Relaxed structures from a DFT study of Ag on Ge's site at the 90° Shockley partial in Ge (Fd-3m)

They can include metastable forms and reference structures, such as a clean host or a free molecule. Learned potentials proposed many of the starting structures, and made any amorphous part.

The defect in the dipole's cell (AgGe575, net moment 1 μB), relaxed in r2SCAN:
576
Lattice="19.6666 -19.7399 -0.006 21.9507 19.7399 -0.0039 0 0 16.0607" pbc="T T T"
Ge 17.178 -13.561 0.044
Ge 24.101 -13.56 0.042
Ge 19.49 -12.74 0.036
Ge 26.369 -12.693 0.034
Ge 12.453 -10.281 0.032
Ge 19.459 -10.278 -0.004
Ge 14.792 -9.447 -0.002
Ge 10.131 -6.037 0.049
Ge 32.067 6.043 0.041
Ge 34.4 6.952 0.045
Ge 27.415 9.458 -0.004
Ge 29.753 10.294 0.029
Ge 15.826 12.707 0.02
Ge 22.709 12.746 0.034
Ge 18.095 13.57 0.033
Ge 25.021 13.569 0.044
Ge 21.931 -16.856 0.096
Ge 17.276 -16.023 0.082
Ge 7.799 -6.941 0.053
Ge 10.12 -3.514 0.072
Ge 33.15 -3.021 0.102
Ge 5.272 -2.867 0.111
Ge 36.915 2.879 0.089
Ge 9.039 3.03 0.118
Ge 32.054 3.514 0.059
Ge 4.535 3.727 0.1
Ge 17.991 16.023 0.085
Ge 24.916 16.031 0.087
Ge 20.261 16.866 0.089
Ge 39.58 -0.416 0.158
Ge 2.575 0.423 0.193
Ge 37.201 0.411 0.204
Ge 4.933 -0.407 0.265
Ge 32.636 -0.645 0.491
Ge 9.488 0.652 0.551
Ge 30.272 -0.656 1.493
Ge 11.866 0.668 1.495
Ge 16.455 -0.413 1.768
Ge 18.818 0.413 1.831
Ge 25.706 0.428 1.822
Ge 29.776 -10.23 1.946
Ge 25.224 -6.993 1.95
Ge 27.523 -6.189 1.932
Ge 27.582 -3.751 1.891
Ge 20.772 -3.702 1.912
Ge 13.733 -3.626 1.901
Ge 29.895 -3.046 1.886
Ge 16.137 -2.862 1.897
Ge 23.102 -2.861 1.906
Ge 23.368 -0.406 1.859
Ge 19.105 2.865 1.892
Ge 26.066 2.875 1.907
Ge 12.308 3.05 1.867
Ge 21.439 3.707 1.903
Ge 28.464 3.65 1.909
Ge 14.623 3.754 1.881
Ge 14.679 6.194 1.923
Ge 21.546 6.169 1.944
Ge 16.98 6.998 1.942
Ge 10.12 7.096 1.943
Ge 20.658 -13.563 2.05
Ge 15.991 -12.744 2.046
Ge 22.951 -12.734 2.042
Ge 15.969 -10.271 2.01
Ge 22.914 -10.279 1.999
Ge 18.298 -9.454 1.998
Ge 11.288 -9.418 2.041
Ge 25.204 -9.437 1.989
Ge 32.093 -7.108 1.953
Ge 18.332 -6.989 1.957
Ge 11.304 -6.908 2.044
Ge 20.661 -6.164 1.95
Ge 34.357 -6.245 2.035
Ge 13.664 -6.111 1.96
Ge 28.539 6.133 1.966
Ge 30.9 6.924 2.037
Ge 23.876 6.995 1.953
Ge 16.998 9.444 1.98
Ge 30.919 9.435 2.039
Ge 23.908 9.462 1.995
Ge 12.435 10.22 1.954
Ge 19.29 10.285 1.993
Ge 26.236 10.283 2.007
Ge 19.248 12.741 2.035
Ge 26.211 12.756 2.046
Ge 21.541 13.571 2.045
Ge 18.47 -16.848 2.096
Ge 20.763 -16.02 2.093
Ge 13.666 -13.585 2.06
Ge 6.586 -6.142 2.066
Ge 34.296 -3.812 2.088
Ge 6.505 -3.667 2.105
Ge 36.516 -2.885 2.1
Ge 8.826 -2.765 2.119
Ge 33.371 2.78 2.093
Ge 5.685 2.896 2.118
Ge 35.691 3.68 2.087
Ge 7.908 3.823 2.114
Ge 7.848 6.254 2.052
Ge 21.431 16.029 2.09
Ge 23.722 16.858 2.101
Ge 1.449 -0.419 2.185
Ge 40.709 0.425 2.163
Ge 36.131 -0.435 2.259
Ge 6.046 0.444 2.295
Ge 33.746 0.331 2.409
Ge 8.428 -0.323 2.486
Ge 12.935 -0.309 3.579
Ge 29.26 0.315 3.584
Ge 26.867 -0.417 3.775
Ge 15.338 0.426 3.755
Ge 28.629 -7.029 3.939
Ge 30.944 -6.329 3.939
Ge 30.949 -3.928 3.911
Ge 17.282 -3.697 3.914
Ge 24.219 -3.689 3.914
Ge 19.641 -2.874 3.915
Ge 26.536 -2.865 3.891
Ge 12.563 -2.758 3.901
Ge 19.918 -0.419 3.858
Ge 22.261 0.431 3.867
Ge 29.639 2.768 3.897
Ge 15.674 2.873 3.882
Ge 22.562 2.884 3.914
Ge 17.994 3.694 3.905
Ge 24.92 3.713 3.918
Ge 11.258 3.931 3.901
Ge 18.094 6.154 3.945
Ge 11.262 6.332 3.939
Ge 13.579 7.029 3.94
Ge 26.369 -12.691 4.048
Ge 12.454 -10.278 4.047
Ge 19.462 -10.274 4.01
Ge 26.338 -10.258 4
Ge 14.794 -9.446 4.013
Ge 21.773 -9.447 4.001
Ge 28.628 -9.447 3.955
Ge 14.825 -6.961 3.973
Ge 21.805 -6.986 3.962
Ge 17.178 -6.163 3.96
Ge 24.115 -6.148 3.953
Ge 25.027 6.179 3.962
Ge 20.405 6.992 3.958
Ge 27.377 6.986 3.974
Ge 13.583 9.446 3.963
Ge 20.434 9.453 3.997
Ge 27.411 9.468 4.014
Ge 15.871 10.262 3.995
Ge 22.745 10.281 4.008
Ge 29.752 10.297 4.044
Ge 15.838 12.696 4.039
Ge 22.709 12.745 4.048
Ge 21.931 -16.855 4.108
Ge 17.285 -16.017 4.097
Ge 17.183 -13.556 4.059
Ge 24.102 -13.559 4.056
Ge 19.495 -12.735 4.051
Ge 7.799 -6.939 4.069
Ge 10.131 -6.036 4.064
Ge 10.12 -3.513 4.087
Ge 33.169 -3.023 4.109
Ge 5.272 -2.867 4.125
Ge 36.929 2.881 4.105
Ge 9.038 3.028 4.133
Ge 32.081 3.528 4.066
Ge 4.535 3.728 4.114
Ge 32.074 6.052 4.054
Ge 34.406 6.957 4.058
Ge 18.103 13.568 4.05
Ge 25.02 13.568 4.058
Ge 18.005 16.022 4.1
Ge 24.915 16.03 4.101
Ge 20.272 16.866 4.107
Ge 39.615 -0.413 4.186
Ge 2.573 0.423 4.199
Ge 37.26 0.419 4.236
Ge 4.931 -0.408 4.274
Ge 32.714 -0.641 4.502
Ge 9.485 0.65 4.566
Ge 30.352 -0.658 5.492
Ge 11.863 0.667 5.51
Ge 16.455 -0.413 5.794
Ge 25.759 0.426 5.806
Ge 27.532 -6.183 5.942
Ge 20.779 -3.699 5.926
Ge 27.595 -3.743 5.904
Ge 13.733 -3.625 5.918
Ge 29.909 -3.036 5.895
Ge 16.137 -2.861 5.916
Ge 23.112 -2.857 5.918
Ge 23.402 -0.404 5.858
Ge 18.818 0.414 5.866
Ge 19.102 2.867 5.914
Ge 26.078 2.876 5.914
Ge 12.307 3.048 5.883
Ge 28.478 3.65 5.912
Ge 21.435 3.707 5.929
Ge 14.622 3.753 5.899
Ge 14.68 6.193 5.944
Ge 15.972 -10.267 6.025
Ge 22.918 -10.274 6.013
Ge 29.775 -10.227 5.959
Ge 18.302 -9.451 6.013
Ge 25.209 -9.432 6.003
Ge 32.088 -7.09 5.956
Ge 18.336 -6.986 5.972
Ge 25.231 -6.987 5.964
Ge 34.361 -6.251 6.045
Ge 20.667 -6.16 5.965
Ge 13.664 -6.11 5.976
Ge 28.544 6.134 5.971
Ge 21.544 6.17 5.965
Ge 30.904 6.929 6.048
Ge 16.981 6.994 5.959
Ge 23.874 6.997 5.976
Ge 10.119 7.099 5.957
Ge 17.001 9.438 5.997
Ge 23.906 9.464 6.015
Ge 12.432 10.235 5.965
Ge 19.292 10.283 6.01
Ge 26.234 10.287 6.026
Ge 18.48 -16.845 6.112
Ge 20.77 -16.016 6.109
Ge 13.671 -13.58 6.074
Ge 20.663 -13.559 6.064
Ge 15.996 -12.74 6.061
Ge 22.955 -12.73 6.057
Ge 11.289 -9.415 6.055
Ge 11.304 -6.906 6.06
Ge 6.584 -6.14 6.081
Ge 34.306 -3.821 6.097
Ge 6.504 -3.665 6.12
Ge 36.525 -2.885 6.109
Ge 8.824 -2.765 6.134
Ge 33.384 2.784 6.106
Ge 5.683 2.896 6.133
Ge 35.702 3.685 6.1
Ge 7.906 3.824 6.128
Ge 7.848 6.255 6.067
Ge 30.92 9.439 6.052
Ge 19.252 12.739 6.052
Ge 26.209 12.76 6.064
Ge 21.545 13.57 6.063
Ge 21.437 16.027 6.107
Ge 23.727 16.858 6.118
Ge 1.47 -0.417 6.204
Ge 40.743 0.431 6.182
Ge 36.164 -0.431 6.269
Ge 6.04 0.444 6.31
Ge 33.787 0.337 6.425
Ge 8.423 -0.323 6.501
Ge 12.929 -0.309 7.595
Ge 29.29 0.343 7.551
Ge 26.902 -0.412 7.778
Ge 15.328 0.426 7.771
Ge 30.963 -3.915 7.927
Ge 17.291 -3.694 7.93
Ge 24.231 -3.683 7.928
Ge 19.655 -2.871 7.933
Ge 26.551 -2.86 7.905
Ge 12.559 -2.758 7.917
Ge 19.956 -0.418 7.879
Ge 22.324 0.424 7.892
Ge 29.655 2.787 7.907
Ge 15.672 2.871 7.899
Ge 22.577 2.881 7.932
Ge 17.99 3.698 7.924
Ge 24.937 3.7 7.936
Ge 11.256 3.933 7.916
Ge 19.466 -10.27 8.025
Ge 26.34 -10.254 8.014
Ge 14.798 -9.441 8.028
Ge 21.777 -9.443 8.016
Ge 28.63 -9.443 7.968
Ge 14.829 -6.957 7.988
Ge 21.81 -6.982 7.976
Ge 28.634 -7.024 7.953
Ge 30.948 -6.318 7.953
Ge 17.184 -6.16 7.975
Ge 24.121 -6.143 7.967
Ge 18.093 6.156 7.964
Ge 25.034 6.171 7.979
Ge 11.261 6.335 7.953
Ge 13.575 7.039 7.955
Ge 20.403 6.995 7.976
Ge 27.384 6.979 7.985
Ge 13.576 9.46 7.977
Ge 20.434 9.456 8.014
Ge 27.414 9.465 8.028
Ge 15.871 10.259 8.008
Ge 22.744 10.285 8.027
Ge 21.932 -16.854 8.127
Ge 17.293 -16.013 8.112
Ge 17.188 -13.552 8.073
Ge 24.103 -13.557 8.072
Ge 19.499 -12.731 8.066
Ge 26.37 -12.688 8.063
Ge 12.458 -10.273 8.061
Ge 7.798 -6.937 8.083
Ge 10.131 -6.035 8.079
Ge 10.118 -3.513 8.102
Ge 33.19 -3.024 8.114
Ge 5.272 -2.866 8.143
Ge 36.939 2.886 8.118
Ge 9.037 3.03 8.148
Ge 32.095 3.542 8.075
Ge 4.535 3.729 8.131
Ge 32.08 6.063 8.065
Ge 34.413 6.964 8.072
Ge 29.753 10.299 8.058
Ge 15.838 12.69 8.051
Ge 22.709 12.747 8.067
Ge 18.103 13.565 8.065
Ge 25.02 13.57 8.078
Ge 18.004 16.018 8.112
Ge 24.916 16.032 8.121
Ge 20.273 16.864 8.121
Ge 39.639 -0.412 8.195
Ge 2.574 0.424 8.225
Ge 37.296 0.426 8.24
Ge 4.931 -0.407 8.296
Ge 32.747 -0.639 8.486
Ge 9.482 0.652 8.581
Ge 30.387 -0.646 9.447
Ge 11.859 0.668 9.526
Ge 16.454 -0.413 9.801
Ge 20.795 -3.695 9.944
Ge 27.607 -3.737 9.919
Ge 13.732 -3.624 9.932
Ge 29.919 -3.017 9.913
Ge 16.137 -2.861 9.929
Ge 23.136 -2.855 9.941
Ge 23.474 -0.407 9.897
Ge 18.817 0.415 9.867
Ge 25.875 0.41 9.864
Ge 19.105 2.867 9.926
Ge 26.1 2.87 9.94
Ge 12.306 3.049 9.898
Ge 28.491 3.648 9.931
Ge 21.439 3.708 9.94
Ge 14.619 3.755 9.913
Ge 15.977 -10.261 10.04
Ge 22.919 -10.273 10.029
Ge 29.773 -10.222 9.974
Ge 18.306 -9.447 10.028
Ge 25.21 -9.429 10.017
Ge 32.077 -7.072 9.981
Ge 18.342 -6.982 9.988
Ge 25.235 -6.983 9.979
Ge 20.674 -6.157 9.981
Ge 27.535 -6.178 9.956
Ge 13.665 -6.109 9.991
Ge 28.552 6.137 9.988
Ge 14.678 6.195 9.955
Ge 21.546 6.171 9.978
Ge 16.979 6.999 9.976
Ge 23.877 6.996 9.989
Ge 10.119 7.103 9.973
Ge 16.998 9.444 10.016
Ge 23.908 9.463 10.028
Ge 12.426 10.248 9.984
Ge 19.29 10.285 10.026
Ge 26.237 10.282 10.042
Ge 18.474 -16.846 10.132
Ge 20.767 -16.017 10.126
Ge 13.679 -13.569 10.088
Ge 20.661 -13.559 10.081
Ge 16.003 -12.733 10.075
Ge 22.955 -12.729 10.073
Ge 11.292 -9.413 10.07
Ge 11.305 -6.904 10.074
Ge 34.361 -6.26 10.057
Ge 6.586 -6.141 10.098
Ge 34.302 -3.837 10.108
Ge 6.505 -3.666 10.137
Ge 36.52 -2.895 10.121
Ge 8.824 -2.765 10.15
Ge 33.401 2.806 10.11
Ge 5.684 2.898 10.149
Ge 35.714 3.698 10.112
Ge 7.907 3.826 10.144
Ge 7.848 6.258 10.082
Ge 30.91 6.937 10.062
Ge 30.922 9.444 10.065
Ge 19.249 12.741 10.069
Ge 26.212 12.756 10.079
Ge 21.542 13.572 10.08
Ge 21.433 16.03 10.124
Ge 23.724 16.86 10.136
Ge 1.46 -0.416 10.228
Ge 40.725 0.429 10.212
Ge 36.204 -0.437 10.258
Ge 6.043 0.445 10.328
Ge 33.856 0.369 10.378
Ge 8.425 -0.323 10.518
Ge 12.931 -0.309 11.608
Ge 29.555 0.366 11.568
Ge 27.075 -0.441 11.848
Ge 15.331 0.426 11.782
Ge 17.289 -3.694 11.942
Ge 19.651 -2.872 11.942
Ge 26.591 -2.873 11.945
Ge 12.561 -2.758 11.931
Ge 19.942 -0.418 11.877
Ge 22.301 0.425 11.881
Ge 29.711 2.825 11.928
Ge 15.672 2.872 11.911
Ge 22.578 2.881 11.941
Ge 17.992 3.697 11.936
Ge 24.94 3.703 11.948
Ge 11.256 3.933 11.931
Ge 19.465 -10.272 12.041
Ge 26.339 -10.251 12.031
Ge 14.8 -9.438 12.043
Ge 21.777 -9.444 12.032
Ge 28.628 -9.437 11.985
Ge 14.83 -6.956 12.003
Ge 21.814 -6.982 11.993
Ge 28.628 -7.013 11.974
Ge 30.931 -6.279 11.977
Ge 17.184 -6.16 11.989
Ge 24.128 -6.143 11.986
Ge 30.923 -3.856 11.99
Ge 24.253 -3.682 11.951
Ge 18.093 6.156 11.977
Ge 25.035 6.171 11.99
Ge 11.261 6.335 11.967
Ge 13.575 7.036 11.966
Ge 20.404 6.995 11.989
Ge 27.388 6.971 12.005
Ge 13.576 9.456 11.986
Ge 20.434 9.456 12.029
Ge 27.416 9.459 12.045
Ge 15.867 10.267 12.028
Ge 22.745 10.284 12.04
Ge 21.932 -16.853 12.143
Ge 17.281 -16.019 12.131
Ge 17.182 -13.556 12.09
Ge 24.103 -13.556 12.087
Ge 19.495 -12.735 12.083
Ge 26.371 -12.686 12.078
Ge 12.462 -10.266 12.077
Ge 7.799 -6.94 12.099
Ge 10.132 -6.036 12.095
Ge 10.12 -3.513 12.118
Ge 33.173 -3.011 12.102
Ge 36.922 2.881 12.141
Ge 32.122 3.573 12.088
Ge 4.537 3.73 12.146
Ge 32.093 6.083 12.078
Ge 34.421 6.975 12.087
Ge 29.754 10.295 12.075
Ge 15.829 12.701 12.075
Ge 22.709 12.746 12.081
Ge 18.097 13.567 12.081
Ge 25.021 13.569 12.092
Ge 17.996 16.02 12.13
Ge 24.915 16.031 12.135
Ge 20.265 16.866 12.14
Ge 5.272 -2.867 12.158
Ge 39.605 -0.414 12.228
Ge 2.576 0.425 12.242
Ge 9.037 3.03 12.163
Ge 32.697 -0.618 12.306
Ge 4.933 -0.407 12.312
Ge 37.239 0.417 12.28
Ge 9.484 0.652 12.596
Ge 11.862 0.668 13.54
Ag 30.564 -0.479 13.705
Ge 16.455 -0.413 13.814
Ge 25.812 0.403 13.823
Ge 13.733 -3.625 13.947
Ge 16.137 -2.861 13.942
Ge 23.12 -2.859 13.946
Ge 23.433 -0.409 13.87
Ge 18.818 0.414 13.877
Ge 19.105 2.866 13.938
Ge 26.099 2.859 13.94
Ge 12.307 3.05 13.912
Ge 14.621 3.755 13.927
Ge 22.916 -10.276 14.045
Ge 29.772 -10.224 13.988
Ge 18.3 -9.454 14.043
Ge 25.207 -9.434 14.036
Ge 32.074 -7.084 13.98
Ge 18.336 -6.987 14.002
Ge 25.231 -6.989 14.001
Ge 20.667 -6.162 13.994
Ge 27.531 -6.185 13.987
Ge 13.665 -6.11 14.006
Ge 20.784 -3.699 13.952
Ge 27.641 -3.743 13.969
Ge 29.921 -2.957 14.02
Ge 28.503 3.625 13.958
Ge 21.439 3.707 13.95
Ge 28.554 6.117 14.005
Ge 14.679 6.195 13.968
Ge 21.547 6.17 13.99
Ge 16.98 6.998 13.99
Ge 23.877 6.996 14.001
Ge 10.118 7.101 13.987
Ge 16.998 9.443 14.029
Ge 23.908 9.463 14.042
Ge 12.428 10.238 13.99
Ge 19.289 10.286 14.04
Ge 18.473 -16.846 14.146
Ge 20.766 -16.018 14.141
Ge 13.661 -13.586 14.106
Ge 20.659 -13.561 14.096
Ge 15.989 -12.746 14.092
Ge 22.953 -12.732 14.088
Ge 15.969 -10.271 14.056
Ge 11.29 -9.416 14.087
Ge 11.305 -6.906 14.09
Ge 34.341 -6.232 14.075
Ge 6.586 -6.142 14.112
Ge 34.273 -3.797 14.126
Ge 36.504 -2.893 14.138
Ge 33.348 2.781 14.141
Ge 35.679 3.674 14.134
Ge 7.847 6.257 14.097
Ge 30.909 6.926 14.081
Ge 30.921 9.436 14.084
Ge 26.238 10.282 14.055
Ge 19.248 12.742 14.083
Ge 26.212 12.756 14.093
Ge 21.542 13.571 14.093
Ge 21.431 16.028 14.139
Ge 23.723 16.858 14.15
Ge 6.505 -3.666 14.152
Ge 8.825 -2.765 14.165
Ge 1.459 -0.418 14.24
Ge 40.724 0.429 14.225
Ge 5.685 2.897 14.165
Ge 7.908 3.825 14.159
Ge 36.065 -0.455 14.277
Ge 6.045 0.445 14.343
Ge 33.615 0.308 14.403
Ge 8.427 -0.323 14.533
Ge 12.932 -0.309 15.622
Ge 29.149 0.268 15.639
Ge 15.332 0.426 15.796
Ge 26.518 -2.874 15.942
Ge 12.561 -2.759 15.946
Ge 19.942 -0.419 15.888
Ge 26.804 -0.421 15.876
Ge 22.3 0.424 15.889
Ge 15.673 2.872 15.925
Ge 17.992 3.696 15.949
Ge 11.258 3.933 15.945
Ge 26.335 -10.26 16.047
Ge 21.769 -9.451 16.047
Ge 28.626 -9.454 16.003
Ge 14.825 -6.962 16.018
Ge 21.799 -6.992 16.009
Ge 28.628 -7.035 15.993
Ge 30.947 -6.361 15.999
Ge 17.18 -6.163 16.004
Ge 24.106 -6.154 16
Ge 30.944 -3.964 15.978
Ge 17.287 -3.696 15.956
Ge 24.21 -3.698 15.964
Ge 19.649 -2.873 15.955
Ge 29.615 2.723 15.976
Ge 22.576 2.88 15.952
Ge 24.938 3.701 15.951
Ge 18.094 6.155 15.991
Ge 25.035 6.169 16.001
Ge 11.261 6.335 15.982
Ge 13.577 7.036 15.98
Ge 20.404 6.994 16.002
Ge 27.387 6.972 16.015
Ge 13.576 9.456 15.999
Ge 20.433 9.455 16.042
Ge 15.865 10.271 16.038
Ge 22.745 10.284 16.054
